DFT results

Crystal	Space group	Case	Theory	Remark	Result
cyclo[C(CHCH2)CHCHCHCH] ring adsorbed on Si-terminated IrSi(011) (b < a < c setting)	-	-	rev-vdW-DF2	-	net Bader charge of the adsorbate -1.19 e; ΔΦ upon adsorption (1 adsorbate per 1.57 nm²) -0.49 eV; highest harmonic wavenumber of the adsorbate 3119 cm^-1
isolated neutral B–Mg atom pair	-	spin treatment: unrestricted, state: lowest found	scalar-relativistic r²SCAN	-	net number of unpaired spins at a separation of 0.3 Å 3; net number of unpaired spins at a separation of 0.35 Å 3; net number of unpaired spins at a separation of 0.4 Å 3; net number of unpaired spins at a separation of 0.45 Å 3; net number of unpaired spins at a separation of 0.5 Å 3; net number of unpaired spins at a separation of 0.6 Å 3
O⁻ production by DEA to gas-phase GeOF2 with GeF2 as the neutral fragment	-	-	B2GP-PLYP-D3(BJ)//ωB97X-D3(BJ)	not checked against measurements	0 K thermochemical threshold energy 1.57 eV
amorphous Si3N4 with 4.3 NH2 and 4.3 NH per nm²	-	reaction PhSH → SPh* + H* (by S-H scission, opening one of the surface's Si-N bonds; PhSH = benzenethiol), 1.16 nm² cell, gas at 10 Pa	transition-state theory on ωB97M-V//r²SCAN+rVV10	r2SCAN+rVV10 missed its lab check on sticking probabilities; a lower path may exist; its edge-sharing tetrahedra may be unusually reactive; one patch of a glass that a learned potential made; the product can fall back, so it assumes a further step that takes 1 s; the slab has a lower form; with estimated vibrations	lg(r_net / s⁻¹) per site, competing pathways excluded, T = 150 °C -7.1; lg(r_net / s⁻¹) per site, competing pathways excluded, T = 250 °C -8.5; lg(r_net / s⁻¹) per site, competing pathways excluded, T = 350 °C -9.4; lg(r_net / s⁻¹) per site, competing pathways excluded, T = 450 °C -10.0
peroxo defect of charge +2 arising from hole self-trapping in noncrystalline Ga-Zn oxide (Ga:Zn molar ratio 2:1)	-	in the few-Å vicinity of a VBM O atom, initially threefold coordinated (Ga 1.86 Å, Zn 1.88 Å, Zn 2.00 Å), electron chemical potential at the CBM, w.r.t. the pristine film	DD-PBE0	a learned potential made the glass; not checked against measurements, and a related check on crystals missed; one site in one model; includes a lasting rearrangement of the glass	formation energy of the defect in the +2 charge state 5.87 eV
first transition state in GaP hydrolysis in liquid water, modeled as Ga-P bond breaking in the Ga(OH)2(H2O)-PH2 cluster	-	4 further explicit waters, in pure water, hydrolysis; at this point: 2 H transfers	ωB97M-V/SMD//B3LYP-D4	-	Wiberg bond order (WBO) of the gallium–phosphorus bond to the leaving group 0.75; intrinsic atomic orbital partial charge on the central gallium atom 1.17 e; q_IAO(leaving P) 0.01 e
cubic aluminium	Fm-3m	(111) cleavage through a layer of substitutional Au on Al sites, Au coverage 3.63 atoms nm⁻² or 1 per 4 primitive 1×1 cells, no net cell charge, cleavage through a 2.30 Å interlayer gap	DFT-r2SCAN	-	unrelaxed cleavage energy at full separation 1.740 J m-2
bare Si(111)-(2×2) surface with adatoms	-	reaction SiH4(g) → SiH3* + H* (dissociative adsorption; SiH3 goes to the Si rest atom and H to the Si adatom) at an adatom and the nearest rest atom (bare Si and bare Si), 1.54 nm² slab cell	RPBE//r²SCAN+rVV10	r2SCAN+rVV10 missed its lab check on barriers	energy barrier measured from the adsorbed state 0.74 eV; ΔE‡ measured from the infinitely separated reactants 0.87 eV; backward reaction barrier 2.21 eV; overall barrier height, largest energy difference between any state and a later, higher one 0.87 eV
amorphous Al2O3 with 7.2 OH/nm²	-	reaction O-H* + WF6 → O-WF5* + HF at a full inhibitor layer of aniline (bound by aniline + OH* → C6H6N* + H2O; 4.5 per nm²), less one molecule per cell,, lateral cell area: 1.11 nm²	HSE06-D3(BJ)//r²SCAN+rVV10	not checked against measurements; one patch of a glass that a learned potential made; other bonds change too; the slab has a lower form	net reaction energy with reactants and products at infinite separation 0.13 eV
surface-bound cyclo[CH(SiI3)CHCHCHCH] on the Si-terminated RhSi(011) slab (MnP-type bulk cell with b < a < c)	-	-	r²SCAN+rVV10//rev-vdW-DF2	the same calculation in rev-vdW-DF2 missed its lab check	energy of adsorption (negative = exothermic) -2.14 eV; formation energy referenced to gas-phase HI, SiH4, CH4 and H2 2.35 eV
P at the Σ11 (332)[1-10] symmetric tilt grain boundary in bcc Mo	-	1.07 solute atoms per nm²	RPBE	the same calculation in r2SCAN missed its lab check	segregation energy at the most favorable segregation site, referenced to the lowest-energy bulk Mo site (negative means segregation is favorable) -1.32 eV
gas-phase dissociation AlMe(nBu) → AlMe + nBu	-	-	PBE0-D3(BJ)//ωB97X-D3(BJ)	not checked against measurements	bond dissociation energy (BDE) at 0 K 1.77 eV
Ge–Te bond oxidation in GeH2(OH)-TeGeH3 (GeTe cluster model) by aqueous H2O2	-	stepwise oxidative pathway, 1 M etchant, 3 added explicit waters	PBE0-D3(BJ)/SMD//B3LYP-D4	this method missed its lab check	Gibbs free energy of association of the separated reactants into the reactant complex at 25 °C 14.7 kJ mol⁻¹; Gibbs energy of the first transition state relative to the separated reactants (Te-O forms, O-O breaks and H transfer, 25 °C) 92.8 kJ/mol; Gibbs energy of the first intermediate relative to the separated reactants (with the bond whole after the oxidant has split, 25 °C) -115.6 kJ/mol; Gibbs energy of the second intermediate relative to the separated reactants (with the bond whole after the oxidant has split, 25 °C) -147.4 kJ/mol; ΔG of TS3 vs. separated reactants (Te-O bond forming, 2 H transfers, 25 °C) -124.5 kJ mol⁻¹; Gibbs energy of the third intermediate relative to the separated reactants (with the bond whole after the oxidant has split, 25 °C) -135.7 kJ/mol
adsorbed W(CO)6 on fluorinated monoclinic-phase HfO2(001) with a bridging F density of 7.6 nm⁻²	-	non-dissociative adsorption, θ = 0.95 nm⁻²	ωB97M-V//r²SCAN+rVV10	not checked against measurements; one of several forms of this termination; the surface is metastable, as it has a lower form	adsorption energy, defined as E(adsorbate/surface) − E(surface) − E(free adsorbate) -1.06 eV
gas-phase reaction e + HONO → OH⁺ + NO + 2e	-	parent molecule: nitrous acid	CCSD(T)//ωB97X-D3(BJ)	-	0 K thermochemical threshold energy 14.93 eV
a free-standing (0001) film of 8 cation layers cut from layered hexagonal (P63/mmc) GaN	-	indexed on a 3.3 × 3.3 × 4.7 Å cell, bare	one-shot HSE06 on r²SCAN+rVV10 orbitals and geometries	not checked against measurements	surface energy (mean of both faces) 0.32 J m-2; energy referenced to the bulk hexagonal wurtzite (P63mc) crystal 541.9 meV per cation; energy of the crystal that it was cut from relative to the bulk wurtzite (P63mc) phase 494.8 meV per cation
missing O atom with 2 H atoms added, near the boundary of amorphous HfO2 on amorphous InGa3Zn2O8	-	6.3 Å into the a-InGa3Zn2O8 from interface 1	DFT-r2SCAN	one site in one model; the passivant doesn't stay bonded at the defect; a nearby site is lower; a lower state of another sort isn't counted; not checked against measurements	E_bind (>0 if bound) with respect to 2 separate H_i at 4.9 Å inside a-InGa3Zn2O8, E_F at the a-InGa3Zn2O8 conduction-band minimum -0.90 eV
ScCo2Si2	I4/mmm	-	DFT-r2SCAN	not checked against measurements	squared Drude plasma frequency (ħω_p)² along a 12.5 eV²; square of the intraband plasma energy along the c axis 26.4 eV²
adsorbed Ni cluster of size n = 5 on an isolated MoS2 monolayer with a 1/16 fraction of S vacancies in its top S plane	-	most stable cluster geometry obtained, surface reaction not included	DFT-PBEsol	the same calculation in r2SCAN+rVV10 missed its lab check; rests on an intact structure that is metastable against reacting with the surface	energy per atom relative to the bulk metal 1.00 eV; per-atom atomization energy of the supported cluster, to free atoms and the bare surface 4.46 eV
gas-phase reaction [GaCl]2 → 2 GaCl	-	-	PBE0-D3(BJ)	-	dissociation enthalpy at 298 K 64.5 kJ mol⁻¹; ΔrS(298 K, 1 bar) 127 J/(mol K)
gas-phase dissociative ionization e⁻ + ZnMe(StBu) → Zn(StBu) + CH3⁺ + 2 e⁻	-	-	r²SCAN-D4//ωB97X-D3(BJ)	not checked against measurements	0 K thermochemical threshold energy 13.05 eV
amorphous phase of In-Ga-Zn-O with 2:2:1 cation stoichiometry	-	O atom (of a hydroxyl; neighbours Zn at 2.04 Å (which has 5 O), In at 2.23 Å (6 O), In at 2.38 Å (7 O); H at 0.970 Å; 0.97 Å from the defect) at interstitial H (charge +1; as a hydroxyl; nearest metals In at 2.5 Å, In at 2.7 Å, In at 2.7 Å, In at 2.7 Å and Zn at 2.7 Å)	LAK on r²SCAN geometries	such values missed their lab check; a learned potential made the glass; includes a lasting rearrangement of the glass	¹⁷O NMR quadrupolar coupling parameter C_Q -7.19 MHz; electric-field-gradient (EFG) asymmetry η 0.23
the reaction Ru(CO)3* → Ru(CO)2* + CO* on Ru/Si-terminated CsCl-type RuSi(110)	-	-	optB88-vdW//rev-vdW-DF2	the same calculation in rev-vdW-DF2 missed its lab check	activation energy (E_a) relative to the adsorbed reactant state 0.58 eV
zircon-type hafnium(IV) silicate	-	interstitial Ru	DD-RSH-CAM	a lower state may be missing; a charge may not be stable; the carriers may be the host's own; a further charge may be stable; this method missed its lab check	most positive thermodynamically stable charge state 5 e